PBE0-D3(BJ)//ωB97X-D3(BJ) gives the reactant complex of the gas-phase abstraction Cu(Me-amd) + Cl → Cu(CH3NC(CH2)NCH3) + HCl (doublet; Me-amd: N,N'-dimethylacetamidinate) (remark: not checked against measurements) an enthalpy at 298 K relative to the separated reactants of -339.3 kJ/mol.
optB86b-vdW on r2SCAN geometries gives Si on the Mo site (Si_{Mo}) in Mo2C (molybdenum carbide) (space group Pbcn) (Δμ_i ≤ 0 and vacancy E_f ≥ 0 as the only bounds on the rich limits, no limits from other compounds) (remark: not checked against measurements) a solution energy (Mo-rich, Si from bulk Si) of 1.90 eV and a solution energy (C-rich, Si from bulk Si) of 1.62 eV.
r²SCAN gives an O atom (bonded to 1 In, 1 Ga and 2 Zn; 3.65 Å from the defect) at interstitial H (charge +1; as a hydroxyl; nearest metals Zn at 2.4 Å, Zn at 2.4 Å, In at 2.5 Å, In at 2.6 Å and In at 2.7 Å) in amorphous oxide with a metal composition of In:Ga:Zn = 2:1:3 (remark: such values missed their lab check; a learned potential made the glass; the sign means little, as η is near 1) a quadrupole coupling C_Q of ¹⁷O of 1.82 MHz and a field-gradient asymmetry η of 0.92.
HSE06 predicts that near-interface As_Si in SiO2/4H-SiC (polar faces) (2.5 Å into the amorphous SiO2 from interface 2, the C face, (000-1), of 4H-SiC against SiO2, at a site bonded to 1 C + 3 O, Fermi level at the VBM of 4H-SiC, against grey As and Si) (remark: one site in one model; not checked against measurements) has a formation energy (charge 0) of 5.56 eV and a formation energy (charge -1) of 7.82 eV.
r2SCAN on HSE06 geometries gives the S–S complex (S_{P}–S_{P}) in GaP (gallium phosphide) (charge +1, spin 1/2, about C2v symmetry, nucleus: P with 4 Ga at 2.32 to 2.36 Å, 6.0 Å from the atom with the most spin, mean of 2 alike) (remark: this charge is never the stable one) a net spin on the atom (in its Voronoi cell) of 0.017 electrons.
PBEsol on r2SCAN+rVV10 geometries predicts that the Au(001)/P4mm-PbZr0.5Ti0.5O3(001)/Au(001) junction in short circuit (17 cation planes, (Zr,Ti)O2-terminated ordered alloy, face-centred cubic Au strained to fit the film, abrupt monodomain) (remark: the same calculation in r2SCAN+rVV10 missed its lab check; sensitive to the k-mesh; includes any change in the interface's bonding) has a change in the electron barrier on polarization switching (pointing away from the electrode minus toward it) of 1.13 eV.
LDA gives a single layer of SnS-type SnSe (in a form that is relaxed from a start with the two planes slid opposite ways, and the metals close together between the chalcogens, on the polar form's lattice) (remark: not checked against measurements; it has no polar well) an energy relative to the polar form of 341.06 meV per 4-atom cell.
PBEsol on HSE06 geometries predicts that Cr on Al's site in α-Al2O3 (space group R-3c) (charge +1, spin 1, about C1 symmetry, nucleus: Al with 6 O at 1.83 to 2.02 Å, 2.83 Å from the atom with the most spin) (remark: the isotropic part lacks core polarization) has an isotropic ²⁷Al hyperfine coupling a of 4.46 MHz and an axial ²⁷Al hyperfine coupling b (A∥ = a + 2b) of 0.93 MHz.
HSE06 gives the O–O complex (O_{N}–O_{N}) in AlN (aluminum nitride) (charge -1, spin 1/2, about C1 symmetry, nucleus: N with 4 Al at 1.87 to 1.93 Å, 1.93 Å from the atom with the most spin) (remark: this charge is never the stable one) a net p spin on the atom (in its PAW sphere) of 0.023 electrons.
PBE0-D3(BJ)/SMD//B3LYP-D4 predicts that the aqueous cleavage of the Ge-O bond of Ge(GeH3)3-OH (a cluster model of germanium) by HF2⁻ (3 further explicit waters, etchant at 1 mol/L, associative path) (remark: this method missed its lab check; no saddle was found, so a constrained structure stands in for it; in ωB97M-V/SMD it lies below a neighboring minimum, so is no barrier from that side) has a Gibbs energy of the first transition state relative to the separated reactants (Ge-F forms, 25 °C) of 44.9 kJ/mol.
HSE06-D3(BJ)//r2SCAN+rVV10 predicts that the etch step (*O)3Si(OSi(CH3)3) + H2O(g) → (*O)3Si(OH) + Si(CH3)3(OH)(g) (H2O replacing OSi(CH3)3) on amorphous SiO2 with 2.1 OSiMe3 and 2.1 OH per nm² (at the Si that starts bonded to O at 1.59, O at 1.61, O at 1.65 and O at 1.65 Å, whose 1.59 Å bond breaks, 1.45 nm² cell) (remark: one patch of a glass that a learned potential made; one site of one small amorphous model) has a theoretical gap of the thin slab with its surface states (before the step) of 6.50 eV, a highest occupied level of the slab (before the step, relative to vacuum) of -7.68 eV, a lowest unoccupied level of the slab (before the step, relative to vacuum) of -1.18 eV, a theoretical gap of the thin slab with its surface states (at the transition state) of 6.43 eV, a theoretical gap of the thin slab with its surface states (after the step, with any gaseous product gone) of 6.48 eV and a highest occupied level of the slab (after the step, with any gaseous product gone, relative to vacuum) of -7.89 eV.
LAK with a full core hole on r2SCAN geometries gives an O atom (neighbours Ga at 1.83 Å (which has 4 O), Ga at 1.86 Å (4 O), Ga at 1.94 Å (3 O); 3.0 Å from the defect) at an O vacancy (charge 0; the missing O was bonded to 1 In and 2 Ga; nearest metals Ga at 1.6 Å, Ga at 1.7 Å, In at 2.2 Å, In at 3.3 Å and Ga at 3.5 Å) in amorphous indium gallium oxide with an atomic In:Ga ratio of 1:2 (remark: such values missed their lab check; a learned potential made the glass) a shift of the onset of the O K-edge absorption (relative to the same atom without the defect) of -0.50 eV and a shift of the centroid of the O K-edge absorption (relative to the same atom without the defect) of -0.04 eV.
r²SCAN predicts that an O atom (bonded to 2 In and 1 Ga; 3.18 Å from the defect) at an O vacancy with one H 2.0 Å away (charge -1; as H on metal; the missing O was bonded to 1 In and 2 Ga; the metals nearest to the vacant site are In at 1.5 Å, Ga at 2.0 Å, Ga at 2.6 Å, Zn at 3.3 Å and Ga at 3.4 Å) in amorphous oxide with a metal composition of In:Ga:Zn = 2:3:1 (remark: such values missed their lab check; a learned potential made the glass; it may ionize in a larger cell; metals trap two of the electrons, and in HSE06 such forms are almost never as stable as charge +1) has a quadrupole coupling C_Q of ¹⁷O of 5.35 MHz and a field-gradient asymmetry η of 0.37.
r²SCAN predicts that an O atom (bonded to 4 In; 3.54 Å from the defect) at interstitial H (charge -1; as a hydroxyl; nearest metals In at 2.8 Å, In at 2.8 Å, In at 3.0 Å, In at 3.0 Å and In at 3.2 Å) in amorphous In-Ga oxide (In:Ga = 2:1) (remark: such values missed their lab check; a learned potential made the glass; metals trap two of the electrons, and in HSE06 such forms are almost never as stable as charge +1; includes a lasting rearrangement of the glass) has a quadrupole coupling C_Q of ¹⁷O of 1.95 MHz and a field-gradient asymmetry η of 0.46.
r2SCAN+rVV10 predicts that the etch step H(g) → H (on the site's own Si), with the surface's N-Si parted (the first reaction of H• near the Si-N back bond (to *NH) of (*N)2(*NH)SiF) on β-Si3N4(0001) with 6.0 F and 6.0 NH per nm² (1.50 nm² cell) has a zero-point correction to the adsorption energy before reaction of 0.05 eV and a zero-point correction to the reaction energy (from the separated reactants to the product) of 0.20 eV.
HSE06 + one-dimensional multiphonon theory gives C on the O site (C_{O}) in HfO2 (hafnium oxide) (space group Pca21) (4-fold Hf-coordinated O site, mean distance 2.18 Å, total magnetic moment 0 μB for q = +4 and 1 μB for q = +3, metastable configuration for q = +4) (remark: it has rearranged away from the named sites; from an extrapolated curve; other routes probably dominate; such values missed their lab check badly, and real capture can be far faster) a direct multiphonon capture cross-section at 300 K (electron capture at charge +4) of 1.8e-23 cm², a direct multiphonon capture cross-section at 150 K (electron capture at charge +4) of 1e-24 cm², a direct multiphonon capture cross-section at 450 K (electron capture at charge +4) of 4.6e-22 cm², a direct multiphonon capture coefficient at 300 K (electron capture at charge +4) of 1.6e-16 cm³/s and an activation energy of the capture cross-section near 300 K (electron capture at charge +4) of 0.17 eV.
r²SCAN predicts that InSb (F-43m) with N on 1.56% of the Sb sites (2.3×10²⁰ cm⁻³) (periodic array of neutral dopants, at the undoped r2SCAN+rVV10 lattice, no spin-orbit coupling) (remark: not checked against measurements) has a theoretical band gap of the undoped host of 0.112 eV.
r²SCAN gives an In atom (bonded to 6 O; 2.92 Å from the defect) at interstitial H (charge -1; as H on metal; nearest metals Ga at 1.7 Å, Zn at 1.7 Å, Ga at 2.4 Å, In at 2.9 Å and In at 2.9 Å) in amorphous oxide with a metal composition of In:Ga:Zn = 3:2:1 (remark: such values missed their lab check, which had only other elements; a learned potential made the glass; usually not the lowest form at this charge) a quadrupole coupling C_Q of ¹¹⁵In of 190 MHz and a field-gradient asymmetry η of 0.80.
r2SCAN with a full core hole predicts that an O atom (of a hydroxyl; neighbours In at 2.16 Å (which has 6 O), In at 2.22 Å (5 O), In at 2.46 Å (6 O); H at 0.970 Å; 0.97 Å from the defect) at interstitial H (charge +1; as a hydroxyl; nearest metals In at 2.5 Å, In at 2.6 Å, In at 2.6 Å, In at 2.8 Å and In at 3.1 Å) in amorphous oxide with a metal composition of In:Ga:Zn = 10:1:1 (broadening of 1 eV, energy axis shifted so the ZnO peak matches experiment) (remark: not checked against measurements; a learned potential made the glass; includes a lasting rearrangement of the glass) has a peak cross-section of the O K-edge absorption (1st of 3 peaks) of 1.45 Mb, a peak cross-section of the O K-edge absorption (2nd of 3 peaks) of 0.86 Mb and a peak cross-section of the O K-edge absorption (3rd of 3 peaks) of 0.85 Mb.
LAK on r2SCAN geometries gives a Zn atom (bonded to 4 O; 3.90 Å from the defect) at an O vacancy with one H 3.3 Å away (charge -1; as H on metal; the missing O was bonded to 2 In and 2 Zn; the metals nearest to the vacant site are In at 1.6 Å, Zn at 1.8 Å, Zn at 2.0 Å, Zn at 2.3 Å and Zn at 3.6 Å) in amorphous oxide with a metal composition of In:Ga:Zn = 5:1:6 (remark: such values missed their lab check; a learned potential made the glass; it may ionize in a larger cell; metals trap two of the electrons, and in HSE06 such forms are almost never as stable as charge +1) a quadrupole coupling C_Q of ⁶⁷Zn of -17.4 MHz.
HSE06 on r2SCAN+rVV10 geometries gives the P21/c monoclinic phase of ZrO2 with Sr dopants on 3.12% of cation sites and Ta co-dopants on 6.25% (fully relaxed, single Zr29Ta2SrO64 SQS) (remark: not checked against measurements) an energy relative to the polar Pca21 phase of -55.4 meV per formula unit.
HSE06 gives the W–Al complex (W_{Hf}–Al_{Zr}) in ordered Hf0.5Zr0.5O2 (space group Pc) (polar orthorhombic phase, Hf and Zr in alternate (001) planes, charge -3, spin 1, about C1 symmetry, nucleus: Al with 6 O at 1.83 to 2.09 Å, part of the defect, 3.66 Å from the atom with the most spin) (remark: the isotropic part lacks core polarization) an isotropic ²⁷Al hyperfine coupling a of 13.1 MHz and an axial ²⁷Al hyperfine coupling b (A∥ = a + 2b) of 0.87 MHz.
r2SCAN with HSE06 band edges predicts that Zn on Al's site in InAl3As4 (space group P-43m) (an ordered alloy, with the pure elements as reservoirs) (remark: not checked against measurements) has a formation energy with Fermi level in mid gap of 0.69 eV and a most stable charge with Fermi level in mid gap of -1 e.
transition-state theory on r2SCAN+rVV10 with PBEsol's prefactor predicts that a lone Pd adatom at a step of V(110) whose edge runs along a close-packed row (remark: this method missed its lab check on barriers) has a rate per path of hopping on the terrace (25 °C) of 830000 s⁻¹, a rate per path of hopping on the terrace (100 °C) of 1.5e+07 s⁻¹, a rate per path of hopping on the terrace (250 °C) of 4.3e+08 s⁻¹ and a rate per path of hopping on the terrace (400 °C) of 2.7e+09 s⁻¹.
HSE06 predicts that Ta on W's site in free-standing monolayer WSe2 (2H) under 2% biaxial compression (remark: such sites, shapes and spins missed their lab check) has a net spin moment (charge +1) of 0.0 μB, a distance from the Ta atom to its nearest neighbour, Se (charge +1) of 2.55 Å, a Bader charge of the Ta atom (charge +1) of 1.62 e, a net spin moment (charge 0) of 1 μB, a distance from the Ta atom to its nearest neighbour, Se (charge 0) of 2.55 Å and a Bader charge of the Ta atom (charge 0) of 1.62 e.
G0W0@ωB97X-D3(BJ)//ωB97X-D3(BJ) gives gaseous SiH2(NsBu2) (name: (di-sec-butylamido)dihydridosilicon) (remark: not checked against measurements) a binding energy of occupied level 19 (counted from the highest, with levels of like energy grouped) of 16.2 eV, a binding energy of occupied level 20 (counted from the highest, with levels of like energy grouped) of 17.1 eV, a binding energy of occupied level 21 (counted from the highest, with levels of like energy grouped) of 18.7 eV, a binding energy of occupied level 22 (counted from the highest, with levels of like energy grouped) of 19.5 eV, a binding energy of occupied level 23 (counted from the highest, with levels of like energy grouped) of 20.7 eV and a binding energy of occupied level 24 (counted from the highest, with levels of like energy grouped) of 21.2 eV.
HSE06-D3(BJ) on r2SCAN+rVV10 geometries gives a single Ne atom on a freestanding 1H-WSe2 monolayer with one Se vacancy in the top surface (in the upper-side physisorption well) a theoretical gap between the filled and empty levels at Γ (in a periodic sheet of 80 atoms) of 1.74 eV.
ωB97M-V/SMD//B3LYP-D4 predicts that the reaction of the SiGe model cluster SiH2(OH)-GeH3 with OH⁻ and N(CH3)4⁺ in water that breaks the Si–Ge bond (3 additional explicit water molecules, 1 M preassociated etchant, associative pathway) (remark: this method missed its lab check; ωB97M-V's barriers for Ge and SiGe are far above those from measured etch rates) has a Gibbs energy barrier at 25 °C (largest rise from the reactants or any minimum reached first) of 50.5 kJ/mol and a log10 of the Eyring rate per bond in s⁻¹ (25 °C, 1 mol/L of preassociated etchant) of 3.9.
HSE06 gives In on Ga's site next to Mg on Ga's site in beta-Ga2O3 (space group C2/m) (charge 0, spin 1/2, on the Ga site with 6 O at a mean 2.00 Å and the Ga site with 6 O at a mean 2.00 Å, about C1 symmetry, nucleus: Ga with 6 O at 1.93 to 2.09 Å, 2.09 Å from the atom with the most spin) (remark: the isotropic part lacks core polarization) a principal ⁶⁹Ga hyperfine value (smallest in size) of -40.5 MHz, a principal ⁶⁹Ga hyperfine value (middle in size) of -41.3 MHz and a principal ⁶⁹Ga hyperfine value (largest in size) of -41.8 MHz.
RPBE//rev-vdW-DF2 gives the elementary step SiF2I* → SiF2* + I* at the Si/Ti-terminated (0001) surface of Ti5Si3 (remark: not checked against measurements; the program warned about an electronic state) a reaction energy (each species adsorbed separately) of -1.08 eV.
HISS predicts that a near-interface V_Ga for SiO2 on polar-face Al0.25Ga0.75N (depth 1.2 Å in Al0.25Ga0.75N, interface 2 = N-polar (000-1) Al0.25Ga0.75N meeting SiO2, 4 N nearest neighbours) (remark: one site in one model; the defect moves or rebonds away from this site; includes a wider rearrangement of the stack; not converged with the cell's size; the same calculation in HSE06 missed its lab check) has a transition level above valence band of Al0.25Ga0.75N (+4/+3) of 0.57 eV, a transition level above valence band of Al0.25Ga0.75N (+3/+2) of 1.18 eV and a transition level above valence band of Al0.25Ga0.75N (+1/-2) of 2.34 eV.
HSE06 gives Mo on Al's site in Al8SbAs7 (space group F-43m) (an ordered alloy, on the 16e site with 3 As + 1 Sb neighbours at a mean 2.49 Å, with the pure elements as reservoirs) (remark: a hybrid suits this metal reservoir poorly; not checked against measurements) a formation energy with Fermi level in mid gap of 2.99 eV, a most stable charge with Fermi level in mid gap of 1 e, a formation energy with Fermi level at valence band top (charge +1) of 2.16 eV, a formation energy with Fermi level at valence band top (charge 0) of 3.12 eV and a formation energy with Fermi level at valence band top (charge -1) of 4.75 eV.